Computed values

formula & system & method & remark & initial-state In 1s binding energy relative to the average for indium in the defect-free film [eV] & initial-state In 1s core-level shift (CLS) from the same atom's binding energy in the pristine structure [eV] \\
\hline
amorphous InGaZnO₄ (a-InGaZnO₄) & In atom (bonded to 5 O and 1 H; to 6 O without the defect; 2.31 Å from the defect) at an O vacancy holding one H (charge -1; as H on metal; the missing O was bonded to 1 In, 2 Ga and 1 Zn; nearest metals Ga at 1.8 Å, Ga at 2.1 Å, In at 2.3 Å, Zn at 2.4 Å and In at 3.7 Å) & DFT-r2SCAN & not checked against measurements; a learned potential made the glass; metals trap two of the electrons, and in HSE06 such forms are almost never as stable as charge +1; without the cell's charged background, about 0.2 eV higher per unit of positive charge; with the core hole its sign may differ & 0.53 & 0.51 \\